Task: estimate the DFT-r2SCAN result for CaPdIn (space group Pnma).
Answer: V/N 23 Å^3/atom

Q: What does r2SCAN+rVV10 give for BaS3Sn (space group Cmcm)?
A: The V/N is 24 Å^3/atom.

Q: What does r2SCAN+rVV10 give for AsBi2La6Te3 (space group C2/m)?
A: The V/N is 34 Å^3/atom.

Task: estimate the r2SCAN+U result for CaCuF6Ni (space group P42nm).
Answer: V/N 13 Å^3/atom